Calculated properties

DFT (PBE) run on L11 PtCu finished: density of electronic states g(E) within roughly 0.4 eV on either side of the Fermi level = 0.529 states/eV per atom
PBE+D3(BJ) run on monoclinic PdTa2S3Se3 in Cm finished: density of electronic states g(E) within roughly 0.4 eV on either side of the Fermi level = 0.165 states/eV per atom
DFT (PBE) run on monoclinic Pt3Ni3Ge2Si in Pm finished: density of electronic states g(E) within roughly 0.4 eV on either side of the Fermi level = 0.303 states/eV per atom
optB88-vdW run on trigonal ordered PtS0.25Se0.75Te in P3m1 finished: density of electronic states g(E) within roughly 0.4 eV on either side of the Fermi level = 0.357 states/eV per atom
r2SCAN meta-GGA run on monoclinic ordered Hf0.125Ti0.875Si in Pm, neutral Si vacancy (V_Si) (site 3 of 8), 32-atom cell finished: density of electronic states g(E) within roughly 0.4 eV on either side of the Fermi level = 0.488 states/eV per atom
PBE+D2 run on trigonal TiVS2Se2 in P3m1 finished: density of electronic states g(E) within roughly 0.4 eV on either side of the Fermi level = 0.419 states/eV per atom, spin polarization near the Fermi level = -6.80 %, largest atomic spin magnetic moment = 0.753 Bohr magnetons
r2SCAN meta-GGA run on cubic LiMg2Pt in Fm-3m, neutral Mg vacancy (V_Mg), 32-atom cell finished: density of electronic states g(E) within roughly 0.4 eV on either side of the Fermi level = 0.332 states/eV per atom
r2SCAN meta-GGA run on orthorhombic Fe2Co3PtNi2 in Pmmm finished: density of electronic states g(E) within roughly 0.4 eV on either side of the Fermi level = 0.647 states/eV per atom, spin polarization near the Fermi level = -57.49 %, largest atomic spin magnetic moment = 3.140 Bohr magnetons
DFT (PBE) run on monoclinic WNbSi4 in C2/m, Re substituting for Nb (Re_Nb), 1 in 6 finished: density of electronic states g(E) within roughly 0.4 eV on either side of the Fermi level = 0.247 states/eV per atom
DFT (PBEsol) run on tetragonal ThIr2Si2 in P4/nmm, neutral B interstitial defect (B_i), 30-atom cell finished: density of electronic states g(E) within roughly 0.4 eV on either side of the Fermi level = 0.396 states/eV per atom
r2SCAN meta-GGA run on SrCu2As2 in P-3m1, S substituting for As, 25% S finished: density of electronic states g(E) within roughly 0.4 eV on either side of the Fermi level = 0.514 states/eV per atom
rev-vdW-DF2 run on trigonal PtPBr in P3m1, neutral Pt on the Br site (Pt_Br), 27-atom cell finished: density of electronic states g(E) within roughly 0.4 eV on either side of the Fermi level = 0.183 states/eV per atom
DFT (PBEsol) run on cubic Cu in Fm-3m, neutral H interstitial defect (H_i), 27-atom cell finished: density of electronic states g(E) within roughly 0.4 eV on either side of the Fermi level = 0.286 states/eV per atom
r2SCAN meta-GGA run on tetragonal Nb4CN2 in I-4m2 finished: density of electronic states g(E) within roughly 0.4 eV on either side of the Fermi level = 0.437 states/eV per atom
r2SCAN meta-GGA run on TiMoAl10 in R-3, Sn substituting for Al (next to 9 Al and 3 Ti), 1 in 40 finished: density of electronic states g(E) within roughly 0.4 eV on either side of the Fermi level = 0.355 states/eV per atom
LAK run on rock-salt TiN in Fm-3m, Cl substituting for N, 1 in 16 (remark: doubtful: the k-mesh, or the interpolation on it, may be too coarse) finished: density of electronic states g(E) within roughly 0.4 eV on either side of the Fermi level = 0.385 states/eV per atom
PBE+D3(BJ) run on trigonal Li3Mg2 in P3m1, Cd substituting for Li (Cd_Li) (site 2 of 6), 1 in 24 finished: density of electronic states g(E) within roughly 0.4 eV on either side of the Fermi level = 0.407 states/eV per atom
r2SCAN meta-GGA run on Ta3W4 in R3, neutral W vacancy (site 2 of 2), 35-atom cell finished: density of electronic states g(E) within roughly 0.4 eV on either side of the Fermi level = 0.654 states/eV per atom
MS2 run on hexagonal TaPbSe2 in P-6m2 (remark: doubtful) finished: density of electronic states g(E) within roughly 0.4 eV on either side of the Fermi level = 0.371 states/eV per atom
PBE+D3(BJ) run on hexagonal NbMoS4 in P-6m2, under +3% of biaxial strain in the (0001) plane (remark: doubtful) finished: density of electronic states g(E) within roughly 0.4 eV on either side of the Fermi level = 0.382 states/eV per atom
revTPSS run on Pt5Al3 in Pbam, Pb substituting for Al (next to 4 Al and 8 Pt), 1 in 12 finished: density of electronic states g(E) within roughly 0.4 eV on either side of the Fermi level = 0.306 states/eV per atom
r2SCAN meta-GGA run on hexagonal LiCo6P4 in P-6m2 finished: density of electronic states g(E) within roughly 0.4 eV on either side of the Fermi level = 0.524 states/eV per atom
vdW-DF run on rhombohedral Hf5Al2C3 in R-3m finished: density of electronic states g(E) within roughly 0.4 eV on either side of the Fermi level = 0.283 states/eV per atom
DFT (PBEsol) run on tetragonal YCo2Ge2 in I4/mmm, In substituting for Ge (In_Ge), 1 in 10 (remark: doubtful: the average over energy may be far from the value at the Fermi level itself, and can even change the other way) finished: density of electronic states g(E) within roughly 0.4 eV on either side of the Fermi level = 0.683 states/eV per atom